Computed values

When Sc3N2 in P-3m1 is calculated with r²SCAN, the ε′(633 nm) is -4.3 and the imaginary part of the dielectric function at 633 nm is 11. When YMgAgZn in No. 216 is calculated with r²SCAN, the ε′(633 nm) is -3.9 and the imaginary part of the dielectric function at 633 nm is 7.5. When CaIr6Si4 in No. 187 is calculated with r²SCAN, the ε′(633 nm) is 6.3 and the imaginary part of the dielectric function at 633 nm is 24. We ran r²SCAN on Ta3Ga in No. 82 and found that its ε′(633 nm) is 2.3 and its imaginary part of the dielectric function at 633 nm is 24. We ran r²SCAN on La3Ru4P4 in No. 71 and found that its ε′(633 nm) is 3.4 and its imaginary part of the dielectric function at 633 nm is 19. When Mg3Pd12Ag in P4/mmm is calculated with r²SCAN, the ε′(633 nm) is -8.5 and the imaginary part of the dielectric function at 633 nm is 16. When Ni2RhSe2 in No. 2 is calculated with r²SCAN, the ε′(633 nm) is -7.0 and the imaginary part of the dielectric function at 633 nm is 22. When Ca2Ni4AsP3 in No. 115 is calculated with r²SCAN, the ε′(633 nm) is -5.1 and the imaginary part of the dielectric function at 633 nm is 10. When Ba2Au4SnGe3 in No. 115 is calculated with r²SCAN, the ε′(633 nm) is -3.2 and the imaginary part of the dielectric function at 633 nm is 12. When Pt2Ag3Au2 in C2/m is calculated with r²SCAN, the ε′(633 nm) is -7.9 and the imaginary part of the dielectric function at 633 nm is 18. When Ca2MgNi4As3 in No. 115 is calculated with r²SCAN, the ε′(633 nm) is -3.8 and the imaginary part of the dielectric function at 633 nm is 12. When ZrNbB2 in No. 38 is calculated with r²SCAN, the ε′(633 nm) is 5.8 and the imaginary part of the dielectric function at 633 nm is 19. When La2Ag4ZnGa3 in No. 115 is calculated with r²SCAN, the ε′(633 nm) is -7.9 and the imaginary part of the dielectric function at 633 nm is 14. We ran r²SCAN on YSc2Pd9 in No. 123 and found that its ε′(633 nm) is 23 and its imaginary part of the dielectric function at 633 nm is 19. We ran r²SCAN on V5W4Ru in No. 123 and found that its ε′(633 nm) is -1.7 and its imaginary part of the dielectric function at 633 nm is 26. When Sc4CSe2 in No. 65 is calculated with r²SCAN, the ε′(633 nm) is 1.7 and the imaginary part of the dielectric function at 633 nm is 7.5.